Calculated properties

crystal; system; functional; remark; log10 of the site-normalized net reaction rate in s⁻¹ at 150 °C, with competing channels neglected; log10 of the site-normalized net reaction rate in s⁻¹ at 250 °C, with competing channels neglected; log10 of the site-normalized net reaction rate in s⁻¹ at 350 °C, with competing channels neglected
a-SiO2 (4.1 OH/nm²); "reaction [C2H3O2]* + CoCp2 → C5H5* + [C2H3O2]Co(C5H5) (CoCp2 = bis(cyclopentadienyl)cobalt) at a full inhibitor layer of acetic acid (bound by AcOH + OH* → C2H3O2* + H2O; 3.4 per nm²), 1.45 nm² cell, gas at 10 Pa"; transition-state theory on HSE06-D3(BJ)//r²SCAN+rVV10; "not checked against measurements; a higher saddle may lie on the way; from a constrained structure, not a true saddle; one patch of a glass that a learned potential made; the slab has a lower form; with estimated vibrations"; -15.3; -12.6; -10.8